Simulation summary

When a (10-10) slab of hexagonal Zr3NiCu2Al3 (P-62m, No. 189) (d_slab = 5.6 Å) is calculated with BEEF-vdW, the electronic DOS in a window of about ±0.2 eV centered on the Fermi energy is 1.036 states/eV per atom.
When an Au dopant on a Pd site (AuPd) (site 1 of 2) in D024 TiPd3 (x_Au = 8.33%) is calculated with r²SCAN+SOC, the electronic DOS in a window of about ±0.4 eV centered on the Fermi energy is 0.622 states/eV per atom.
When Ni substituting for Co (12-fold site) in Co4N (Pm-3m) (1 in 32) is calculated with r²SCAN, the electronic DOS in a window of about ±0.4 eV centered on the Fermi energy is 0.923 states/eV per atom, the DOS spin polarization near EF is -80.08 %, the total spin magnetic moment of the cell is 52.9 μ_B and the maximum atom-resolved spin moment is 2.089 μ_B.
When a neutral vacant In site (VIn) (site 3 of 5) in tetragonal La2CuIn7 (P4mm, No. 99) (30-atom supercell, elemental reference states) is calculated with r²SCAN, the ΔEf is -0.2 eV.
We ran Stillinger-Weber (force field) on monoclinic ZnCd2Hg4STe6 (Cm, No. 8) and found that its bulk modulus K is 46 GPa.
We ran WC on a (001) slab of tetragonal WPt8 (I4/mmm, No. 139) (d_slab = 5.8 Å) and found that its electronic DOS in a window of about ±0.2 eV centered on the Fermi energy is 1.089 states/eV per atom.
When monoclinic Pt5PdTe6S6 (Cm, No. 8) is calculated with r²SCAN+D3(BJ), the electronic DOS in a window of about ±0.4 eV centered on the Fermi energy is 0.234 states/eV per atom and the mixing enthalpy with respect to C2/m Pt5PdS12 and C2/m Pt5PdTe12 is 56.22 meV/atom.
When a S dopant on an O site (SO) (site 2 of 3) in huntite CaMg3C4O12 (substituted fraction x = 1/24) is calculated with RS-DDH, the computed largest spacing between adjacent energy levels near the Fermi level is 6.797 eV and the computed occupied-unoccupied gap is 6.797 eV.